formula  symmetry  case  theory  calculated band gap [eV]
Sc3Ir2Sn intermetallic  P4/mmm  -  HSE  0.0
Rh3Cu  I4/mmm  (100) surface, 5.6 Å film  HSE03  0.0